initially clean W(110) with 4.7 F atoms added per nm², recoil ejection of W from the surface, kick along the outward normal to W, 10 W-W and 1 W-F bonds to the surface, 1.59 Å below the highest atom, 0.85 nm² cell at 0 K, one trajectory at 11.67 eV recoil
functional: r²SCAN molecular dynamics
upward displacement of the W atom at 157.01 fs: 3.51 Å
upward displacement of the W atom at 199.51 fs: 4.02 Å
upward displacement of the W atom at 245.27 fs: 4.50 Å